{"compound": "amorphous In-Zn oxide (In:Zn = 1:5)", "system": "Zn atom (bonded to 4 O; 2.92 Å from the defect) at interstitial H (charge -1; as a hydroxyl; nearest metals Zn at 2.4 Å, Zn at 2.4 Å, Zn at 2.6 Å, Zn at 2.8 Å and Zn at 2.9 Å)", "method": "HSE06 on r2SCAN geometries", "remark": "such values missed their lab check; a learned potential made the glass; it may ionize in a larger cell; metals trap two of the electrons, and in HSE06 such forms are almost never as stable as charge +1; includes a lasting rearrangement of the glass", "⁶⁷Zn quadrupole coupling constant (C_Q) [MHz]": -30.0}